Computed values

## Ru, (001) film, about 9 Å thick, with Ir for the outermost Ru
GGA-PBEsol results
mean nearest-neighbour distance: 2.628 Å
thickness between the outermost atoms: 7.431 Å
shortest interatomic distance between a substituted site and the remainder of the film: 2.619 Å

## FeNbO$_4$ in Cmmm, no. 65, (100) facet, 9.8 Å thin film
GGA-PBEsol results
remark: not the ground state
mean nearest-neighbour distance: 1.915 Å
z$_{max}$ − z$_{min}$ of the slab's atomic positions: 8.816 Å
minimum interatomic distance: 1.805 Å

## MoSi$_4$Ti in F222, no. 22, (110) facet, 6.1 Å thin film
GGA-PBE results
mean nearest-neighbour distance: 2.448 Å
z$_{max}$ − z$_{min}$ of the slab's atomic positions: 5.559 Å
minimum interatomic distance: 2.365 Å

## β-O$_2$Sb in C2/c, no. 15, (001) facet, 6.5 Å thin film
r²SCAN results
mean nearest-neighbour distance: 1.992 Å
z$_{max}$ − z$_{min}$ of the slab's atomic positions: 5.596 Å
minimum interatomic distance: 1.945 Å

## Ge2SiH, sheet, with Br for the outermost H
GGA-PBEsol results
mean nearest-neighbour distance: 2.338 Å
thickness between the outermost atoms: 11.85 Å
shortest interatomic distance between a substituted site and the remainder of the film: 2.221 Å

## ordered NbW$_{0.5}$Mo$_{0.5}$ in Cmmm, no. 65, (010) facet, 9.1 Å thin film
GGA-PBEsol results
mean nearest-neighbour distance: 2.708 Å
z$_{max}$ − z$_{min}$ of the slab's atomic positions: 6.856 Å
minimum interatomic distance: 2.656 Å

## MoTi in C2/m, no. 12, (110) facet, 3.9 Å thin film
LDA results
mean nearest-neighbour distance: 2.397 Å
z$_{max}$ − z$_{min}$ of the slab's atomic positions: 2.492 Å
minimum interatomic distance: 2.381 Å

## CoNiSi in Pmn21, (100) surface, 3.7 Å film
GGA-PBE results
mean nearest-neighbour distance: 2.340 Å
z$_{max}$ − z$_{min}$ of the slab's atomic positions: 2.356 Å
minimum interatomic distance: 2.272 Å

## SSeSn in Cm, no. 8, isolated sheet, number of layers: 2
PBE+D3(BJ) results
mean nearest-neighbour distance: 2.627 Å
thickness between the outermost atoms: 9.265 Å
average interlayer spacing: 5.958 Å

## PtTe in R$\bar{3}$m, no. 166, isolated sheet, number of layers: 2
r2SCAN+D3(BJ) results
mean nearest-neighbour distance: 2.598 Å
thickness between the outermost atoms: 10.76 Å
average interlayer spacing: 6.763 Å

## ReSTe in F-43m, (001) surface, 5.1 Å film
GGA-PBE results
mean nearest-neighbour distance: 2.470 Å
z$_{max}$ − z$_{min}$ of the slab's atomic positions: 3.385 Å
minimum interatomic distance: 2.311 Å

## PdTe$_2$ in P$\bar{3}$m1, no. 164, (11$\bar{2}$0) facet, 4.0 Å thin film
GGA-PBEsol results
mean nearest-neighbour distance: 2.564 Å
z$_{max}$ − z$_{min}$ of the slab's atomic positions: 1.779 Å
minimum interatomic distance: 2.564 Å

## NiPtTe$_2$ in P$\bar{3}$m1, no. 164, (10$\bar{1}$0) facet, 7.2 Å thin film
GGA-PBE results
mean nearest-neighbour distance: 2.669 Å
z$_{max}$ − z$_{min}$ of the slab's atomic positions: 5.756 Å
minimum interatomic distance: 2.644 Å

## AlLi$_2$O$_4$V, (100) surface slab, ~10 Å thick, indexed on the ordered crystal's axes, outermost V replaced by Co
GGA-PBEsol results
mean nearest-neighbour distance: 1.855 Å
thickness between the outermost atoms: 8.372 Å
shortest interatomic distance between a substituted site and the remainder of the film: 1.913 Å

## InSb, (010) surface slab, ~9 Å thick, outermost Sb replaced by P
LDA results
mean nearest-neighbour distance: 2.825 Å
thickness between the outermost atoms: 5.359 Å
shortest interatomic distance between a substituted site and the remainder of the film: 2.721 Å

## MnP-type WP in Pnma, (100) surface, 5.7 Å film
LDA results
mean nearest-neighbour distance: 2.414 Å
z$_{max}$ − z$_{min}$ of the slab's atomic positions: 4.561 Å
minimum interatomic distance: 2.362 Å

## Fe$_2$Ni in P$\bar{3}$m1, no. 164, (0001) facet, 4.9 Å thin film
GGA-PBE results
mean nearest-neighbour distance: 2.362 Å
z$_{max}$ − z$_{min}$ of the slab's atomic positions: 3.685 Å
minimum interatomic distance: 2.343 Å

## CSi$_2$ in Imm2, no. 44, (100) facet, 9.7 Å thin film
GGA-PBE results
mean nearest-neighbour distance: 1.950 Å
z$_{max}$ − z$_{min}$ of the slab's atomic positions: 9.315 Å
minimum interatomic distance: 1.805 Å

## HgZnSeTe in R3m, (11-20) surface, 6.5 Å film
r²SCAN results
mean nearest-neighbour distance: 2.512 Å
z$_{max}$ − z$_{min}$ of the slab's atomic positions: 4.703 Å
minimum interatomic distance: 2.382 Å

## CHf$_4$N$_3$ in C2/m, no. 12, (010) facet, 6.4 Å thin film
r²SCAN results
mean nearest-neighbour distance: 2.136 Å
z$_{max}$ − z$_{min}$ of the slab's atomic positions: 4.862 Å
minimum interatomic distance: 2.079 Å

## LuScAlN3 in Imm2, (010) surface, 4.5 Å film
r²SCAN results
mean nearest-neighbour distance: 2.104 Å
z$_{max}$ − z$_{min}$ of the slab's atomic positions: 2.533 Å
minimum interatomic distance: 2.008 Å

## alpha-PbO in P4/nmm, sheet, 4 layers
rev-vdW-DF2 results
mean nearest-neighbour distance: 2.339 Å
thickness between the outermost atoms: 17.91 Å
average interlayer spacing: 5.167 Å

## tetragonal MoSi$_2$, (001) facet, 15.7 Å thin film
GGA-PBE results
mean nearest-neighbour distance: 2.572 Å
z$_{max}$ − z$_{min}$ of the slab's atomic positions: 14.21 Å
minimum interatomic distance: 2.514 Å

## AsFe$_2$S$_2$Sb in Pc, no. 7, (010) facet, 17.4 Å thin film
GGA-PBE results
remark: doubtful
mean nearest-neighbour distance: 2.269 Å
z$_{max}$ − z$_{min}$ of the slab's atomic positions: 16.42 Å
minimum interatomic distance: 2.110 Å

## Fe2CoNi in Pmmm, (110) surface, 8.1 Å film
GGA-PBEsol results
mean nearest-neighbour distance: 2.435 Å
z$_{max}$ − z$_{min}$ of the slab's atomic positions: 6.053 Å
minimum interatomic distance: 2.426 Å

## ordered Cd$_{0.5}$Hg$_{0.5}$S in R3m, no. 160, (11$\bar{2}$0) facet, 8.4 Å thin film
GGA-PBE results
mean nearest-neighbour distance: 2.508 Å
z$_{max}$ − z$_{min}$ of the slab's atomic positions: 6.778 Å
minimum interatomic distance: 2.488 Å

## rock-salt SnAs in Fm-3m, (001) surface, 14.3 Å film
GGA-PBEsol results
mean nearest-neighbour distance: 2.783 Å
z$_{max}$ − z$_{min}$ of the slab's atomic positions: 11.38 Å
minimum interatomic distance: 2.752 Å

## CsCl-type FeRh, (110) facet, 12.6 Å thin film
GGA-PBEsol results
mean nearest-neighbour distance: 2.537 Å
z$_{max}$ − z$_{min}$ of the slab's atomic positions: 10.58 Å
minimum interatomic distance: 2.476 Å

## CdSeSn$_2$Te$_2$ in P2$_1$/m, no. 11, (010) facet, 6.6 Å thin film
GGA-PBE results
mean nearest-neighbour distance: 2.769 Å
z$_{max}$ − z$_{min}$ of the slab's atomic positions: 4.944 Å
minimum interatomic distance: 2.541 Å

## C14 Laves phase TiFe2 in P63/mmc, (10-10) surface, 7.9 Å film
LDA results
mean nearest-neighbour distance: 2.373 Å
z$_{max}$ − z$_{min}$ of the slab's atomic positions: 6.655 Å
minimum interatomic distance: 2.190 Å

## anti-NiAs-type NNb, (11$\bar{2}$0) facet, 6.0 Å thin film
GGA-PBE results
mean nearest-neighbour distance: 2.077 Å
z$_{max}$ − z$_{min}$ of the slab's atomic positions: 4.393 Å
minimum interatomic distance: 2.016 Å

## CdCoO$_2$ in R$\bar{3}$m, no. 166, (10$\bar{1}$0) facet, 4.4 Å thin film
GGA-PBEsol results
mean nearest-neighbour distance: 1.966 Å
z$_{max}$ − z$_{min}$ of the slab's atomic positions: 3.872 Å
minimum interatomic distance: 1.797 Å